Calculated properties

Pt_Si + H near the SiO2/Si(001) interface, 3.6 Å into the Si from interface 1 by HSE06 hybrid DFT (remark: one site in one model; not checked against measurements) => binding energy (positive = bound) relative to interstitial H located 7.1 Å into the Si, with the Fermi level at the Si valence band maximum 1.07 eV, BE vs. interstitial H at depth 7.1 Å in Si (E_F at Si midgap, positive = bound) 1.43 eV, binding energy E_b vs. H_i located 7.1 Å into the Si (E_F at the Si CBM, positive = bound) 1.59 eV